Computed values

Calculations on CaMgTi4O8 (Amm2) with GFN1-xTB (tight binding) yield a bulk elastic modulus of 147 GPa.
With MACE-MPA-0 (machine-learned potential), we obtain for monoclinic Pd$_{7}$NiB$_{4}$ (Cm) a bulk elastic modulus of 175 GPa.
Calculations on monoclinic V$_{3}$NbAs$_{4}$Te$_{4}$ (C2) with PET-OMat-S (machine-learned potential) yield a bulk elastic modulus of 84 GPa.
Calculations on Zr4NiGa (I422) with PBEsol yield a bulk elastic modulus of 121 GPa.
Calculations on tetragonal Pd$_{2}$LaSbP (P4/nmm) with PET-OMat-S (machine-learned potential) yield a bulk elastic modulus of 103 GPa.
With PBEsol, we obtain for tetragonal Au$_{5}$Hf$_{3}$ (P4/mmm) a bulk elastic modulus of 172 GPa.
With PBEsol, we obtain for rhombohedral ordered Mg$_{0.4}$Cd$_{0.6}$Se$_{0.2}$Te$_{0.8}$ (R3m) a bulk elastic modulus of 41 GPa.
Calculations on Na2PbGeCl6 (R3) with PET-OMAD-S (machine-learned potential) yield a bulk elastic modulus of 17 GPa.
Calculations on monoclinic AgLaCaTe$_{3}$ (P2$_{1}$/m) with SevenNet-l3i5+D3(BJ) (machine-learned potential) yield a bulk elastic modulus of 37 GPa.
Calculations on tetragonal CuRu$_{2}$O$_{6}$ (P4$_{2}$/mnm) with MACE-MPA-0 (machine-learned potential) yield a bulk elastic modulus of 187 GPa.
Calculations on cubic Mo$_{13}$Nb$_{3}$ (Pm$\bar{3}$m) with MACE-MPA-0 (machine-learned potential) yield a bulk elastic modulus of 301 GPa.
With PBEsol, we obtain for monoclinic NiCu$_{3}$Ca$_{4}$Si$_{8}$ (C2/m) a bulk elastic modulus of 79 GPa.
With PBEsol, we obtain for orthorhombic IrLaCa$_{2}$ (Pnma) a bulk elastic modulus of 36 GPa.
Calculations on NiAlP (F-43m) with PBEsol yield a bulk elastic modulus of 147 GPa.
Calculations on tetragonal AgAuSc (P4/nmm) with PET-OMat-S (machine-learned potential) yield a bulk elastic modulus of 97 GPa.
With r2SCAN, we obtain for orthorhombic MgCa$_{3}$S$_{3}$O (Amm2) a bulk elastic modulus of 61 GPa.
With PET-OMat-S (machine-learned potential), we obtain for orthorhombic RhAg$_{2}$Ir$_{4}$ (Cmcm) a bulk elastic modulus of 202 GPa.
With PET-MAD-S 1.6 (machine-learned potential), we obtain for Hg8Zn4Se6TeS5 (Cm) a bulk elastic modulus of 52 GPa.
With PBEsol, we obtain for delafossite AgInO2 (R-3m) a bulk elastic modulus of 124 GPa.
With PBEsol, we obtain for CrPt2Ni (P4/mmm) a bulk elastic modulus of 245 GPa.
Calculations on monoclinic AlMg$_{2}$NaSe$_{3}$S (Cm) with MACE-MPA-0 (machine-learned potential) yield a bulk elastic modulus of 39 GPa.
Calculations on monoclinic TiSn$_{2}$S$_{4}$Te$_{2}$ (C2/m) with rVV10 yield a bulk elastic modulus of 29 GPa.
Calculations on cubic PdRhScMg (F$\bar{4}$3m) with PET-MAD-S 1.6 (machine-learned potential) yield a bulk elastic modulus of 116 GPa.
With PET-OMat-S (machine-learned potential), we obtain for tetragonal NiCo$_{2}$Ir (P4/mmm) a bulk elastic modulus of 172 GPa.